rutile MoO2 (P42/mnm) / LDA (remark: doubtful: it includes the strain energy of another functional's geometry) / energy of formation -2.1 eV/atom; vs experiment: formation enthalpy = -130 kcal/mol (tetragonal, TiO2 type, 298 K)
PbCs2SbH (P2_1/m) / PBEsol+D3(BJ) (remark: doubtful: it includes the strain energy of another functional's geometry) / energy of formation -0.4 eV/atom
Rb2GeClIBr2 (Immm) / PBEsol+D3(BJ) / energy of formation -1.5 eV/atom
Nb6Ta4MoTi (Imm2) / PBEsol / energy of formation 0.0 eV/atom
Hf-Rh-Cu-Zn compound HfRhCuZn (F-43m) / r²SCAN / energy of formation -0.5 eV/atom
Mo5Cr4 (I4/mmm) / PBEsol / energy of formation 0.1 eV/atom
Ag2BeSiSe4 (I-4) / r²SCAN / energy of formation -0.5 eV/atom
NbSe2IBr (P-1) / MACE-MPA-0+D3(BJ) (machine-learned potential) / energy of formation -0.9 eV/atom
Pb2Cd3BaSr2Te8 (C2/m) / r²SCAN / energy of formation -1.0 eV/atom
Fe4PtNi (Pmmm) / PBEsol (remark: doubtful) / energy of formation 0.0 eV/atom
LaNbO4 (I41/a) / PBEsol / energy of formation -3.2 eV/atom
BaSn2O3 (barium tin oxide) (Pca2_1) / rMS-RPBEl (remark: doubtful: it includes the strain energy of another functional's geometry) / energy of formation -1.7 eV/atom
In2Ge2O7 (Fd-3m) / TPSS (remark: doubtful: it includes the strain energy of another functional's geometry) / energy of formation -1.7 eV/atom
La-Co-Ga compound LaCo2Ga5 (Immm) / MS-B86bl (remark: doubtful: it includes the strain energy of another functional's geometry) / energy of formation -0.5 eV/atom
Zr2TiHfSe2O10 (Cm) / rSCAN (remark: doubtful: it includes the strain energy of another functional's geometry) / energy of formation -2.5 eV/atom
Sr-Au-Bi compound Sr2Au2Bi (P4/mbm) / HSE06 (remark: doubtful: it includes the strain energy of another functional's geometry) / energy of formation -0.7 eV/atom
NbSn2PtS8 (P2/m) / PET-OMat-S (machine-learned potential) (remark: doubtful: it includes the strain energy of another functional's geometry) / energy of formation -0.5 eV/atom
Bi4STe2Se3 (Cm) / LDA (remark: doubtful: it includes the strain energy of another functional's geometry) / energy of formation -0.3 eV/atom
Zr3NbTe8 (zirconium niobium telluride) (R-3m) / BEEF-vdW / energy of formation -0.7 eV/atom
Hf2Zr4Si3 (Amm2) / TM / energy of formation -0.8 eV/atom
Sr5N2S2 (C2/m) / LDA (remark: doubtful: it includes the strain energy of another functional's geometry) / energy of formation -1.4 eV/atom
YMoAs3 (yttrium molybdenum arsenide) (P2_1/m) / LDA (remark: doubtful: it includes the strain energy of another functional's geometry) / energy of formation -0.2 eV/atom
delta′-SrSiO3 / PBEsol / energy of formation -3.1 eV/atom; vs experiment: SrSiO3 (C2/c): formation enthalpy = -1601 kJ/mol (298 K)
AgP2VS6, 2D sheet / r²SCAN (remark: not the ground state) / energy of formation -0.5 eV/atom